Simulation summary

* orthorhombic InCr3O4Cl4 in Pmm2, no. 25: r2SCANh calculated band gap 2.88 eV
* carobbiite (KF), (110) face, 5.6 Å film: PBEsol surface energy 0.45 J/m²
* orthorhombic CoNiAs2 in Pnnm, no. 58, (001) face, 12.7 Å film: PBE calculated band gap 0.00 eV
* orthorhombic ScInN2 in Pmmn, no. 59: LDA hole mass (harmonic mean over directions) 0.570 m_e
* 1T-HfSe2, free-standing 2D crystal, 2 layers: PBE+D3(BJ) mean distance to the nearest neighbour 2.669 Å, height between the outermost atoms 9.275 Å, mean spacing of the layers 6.106 Å
* monoclinic Cd2Zn2Se3Te in Cm, no. 8, (010) face, 4.2 Å film: r²SCAN electron affinity 3.23 eV
* trigonal Ga5AlN6 in P31m, no. 157, (10-10) face, 4.8 Å film: PBEsol surface energy 1.98 J/m²
* orthorhombic Pd2GeSi in Pmn21, no. 31: PBE (remark: doubtful: it includes the strain energy of another functional's geometry) formation energy -0.47 eV per atom